| Compound | Space group | Theory | Remark | Directional harmonic mean hole mass ⟨1/m_h*⟩⁻¹ [m₀] |
|---|---|---|---|---|
| Mg3ZnSn2O8 | R-3m | r2SCAN+D3(BJ)-ATM | doubtful | 1.879 |